Calculated properties

the reaction Mo(C6H6)(CO)3* → Mo(CO)3* + C6H6* on Mo(110) precovered with 11.4 O per nm², 1.75 nm² cell by rev-vdW-DF2 (remark: this method missed its lab check on clean surfaces' barriers; the layer has a lower arrangement that the search missed; the surface itself rearranges; the layer rearranges into a higher form than its reference, and a lower one may exist; only an estimate, as no saddle converged; the clean surface's cell may differ in width; the clean surface's value is doubtful) → TS energy shift, covered minus clean surface, gas-referenced 4.79 eV
reaction Ru(cymene)(tmm)* → Ru(CH2C(CH)CH2)(cymene)* + H* on Ru(0001) precovered with 5.0 H per nm², 1.59 nm² cell, cymene: p-cymene, tmm: trimethylenemethane by optB88-vdW//rev-vdW-DF2 (remark: the same calculation in rev-vdW-DF2 missed its lab check on clean surfaces' barriers; the search may have missed a lower arrangement of the layer; the clean surface's value is doubtful) → TS energy shift, covered minus clean surface, gas-referenced 0.20 eV
reaction Rh(acac)(cod)* → Rh(cyclo[CH2CH2CHCHCH2CHCHCH])(acac)* + H* on Rh(111) precovered with 2.5 CH3 per nm², 1.57 nm² cell, acac: acetylacetonate, cod: 1,5-cyclooctadiene by optB88-vdW//rev-vdW-DF2 (remark: the same calculation in rev-vdW-DF2 missed its lab check on clean surfaces' barriers; the search may have missed a lower arrangement of the layer) → TS energy shift, covered minus clean surface, gas-referenced -0.22 eV